{"formula": "Co6Zn3Si2Ge", "sg": "Cmmm", "case": "+2% (001) biaxial strain", "xc": "OFR2", "volume [Å³/atom]": 11.1}
{"formula": "ordered InP0.8Sb0.2", "sg": "Imm2", "case": "-3.6% (100) biaxial strain", "xc": "DFT-r2SCAN", "lattice constant a [Å]": 4.384, "lattice constant b [Å]": 20.58, "lattice constant c [Å]": 5.805, "density [g/cm³]": 5.196, "mean distance to the nearest neighbour [Å]": 2.533, "shortest distance from In to its first shell of neighbours [Å]": 2.508}
{"formula": "Ir2Rh", "sg": "Immm", "xc": "DFT-r2SCAN", "density [g/cm³]": 19.24, "mean distance to the nearest neighbour [Å]": 2.692, "lattice constant a [Å]": 2.708, "lattice constant b [Å]": 3.829, "lattice constant c [Å]": 8.113, "mean distance from the Rh site to its 12 nearest neighbours [Å]": 2.709}
{"formula": "YAgSSe", "sg": "P21", "xc": "DFT-HSE06", "calculated band gap [eV]": 1.94}